{"compound": "Si substituting for Cu at the Σ5 (210)[001] symmetric tilt grain boundary in fcc Cu", "system": "one Si atom per 0.14 nm² of boundary, pulled along its normal at 0 K with the lateral lattice held, 30-site bicrystal 3.6 Å across at its narrowest with boundaries 12 Å apart, strain counted from the clean bicrystal's length", "method": "r²SCAN", "remark": "not fully relaxed", "largest void radius at 21% strain (measured to the nearest nucleus) [Å]": 2.8, "maximum sideways shift between adjacent atoms at a strain of 21% [Å]": 2.1}
{"compound": "symmetric tilt grain boundary (10-15)[1-210] in hexagonal close-packed ruthenium", "system": "uniaxial strain normal to the GB at 0 K (transverse lattice clamped), 60-site supercell, 2.7 Å minimum lateral extent, 12 Å between boundaries, 450 eV cutoff, strain measured from the clean bicrystal", "method": "r²SCAN", "remark": "not fully relaxed", "largest void radius at 18% strain (measured to the nearest nucleus) [Å]": 3.1, "maximum sideways shift between adjacent atoms at a strain of 18% [Å]": 2.8}